DFT results

With r²SCAN, we obtain for a substitutional N impurity at the S site (site 3 of 4) in Zn₃Al₂S₆ (#146) (1 in every 18 substituted) a ΔE_sub of 2.81 eV.
With PBE, we obtain for a substitutional Ga impurity at the Ge site (site 2 of 4) in GeSi₃ (#160) (1 in every 12 substituted) (remark: doubtful: it includes the strain energy of another functional's geometry) a ΔE_sub of 0.44 eV.
With MACE-MPA-0 (machine-learned potential), we obtain for a substitutional Ta impurity at the W site in Hf₂Nb₃WN₆ (#156) (1 in every 4 substituted) a ΔE_sub of -2.39 eV.
Calculations on a substitutional N impurity at the C site (site 2 of 3) in Ti₈C₅ (#166) (1 in every 20 substituted) with r²SCAN yield a ΔE_sub of -2.09 eV.
With PET-OMat-S (machine-learned potential), we obtain for a substitutional Pb impurity at the Ga site (next to 3 In and 6 La) in In₃La₃TlGa₂ (#143) (1 in every 6 substituted) a ΔE_sub of 0.17 eV.
Calculations on Ti substituting for Ga in K2NaGaAs2 (C2/c) (1 in 4) with PBEsol yield a ΔE_sub of -0.36 eV.
With PBEsol, we obtain for a substitutional Sn impurity at the Ga site in GaAlO₃ (#161) (1 in every 8 substituted) a ΔE_sub of 3.13 eV.
Calculations on a substitutional Zn impurity at the Cu site in L10 NiCu (1 in every 16 substituted) with PET-OMat-S (machine-learned potential) yield a ΔE_sub of -0.59 eV.
With LDA, we obtain for a substitutional Mo impurity at the Ti site in TiNbC₂ (#166) (1 in every 7 substituted) (remark: doubtful: it includes the strain energy of another functional's geometry) a ΔE_sub of 1.82 eV.
Calculations on a substitutional As impurity at the S site (site 4 of 4) in Mo₃ReS₈ (#25) (1 in every 16 substituted) with MACE-MPA-0 (machine-learned potential) (remark: doubtful: it includes the strain energy of another functional's geometry) yield a ΔE_sub of 1.83 eV.
With LAK, we obtain for In substituting for Rh in RhPtO4 (Cmmm) (1 in 4) (remark: doubtful: it includes the strain energy of another functional's geometry) a ΔE_sub of -1.35 eV.
With PBEsol, we obtain for a substitutional Pt impurity at the Pd site in Cu3Au-type PdCu₃ (1 in every 8 substituted) (remark: doubtful: it includes the strain energy of another functional's geometry) a ΔE_sub of -0.14 eV.